DFT results

A (101)-oriented surface of SnGa4O7 [Pmn2_1, no. 31] was studied in r2SCAN (remark: may be polar), where its surface energy σ equals 0.97 J/m2.

A (001)-oriented surface of SnAu4Pd5 [Cmmm, no. 65] was studied in PBEsol, where its surface energy σ equals 1.50 J/m2.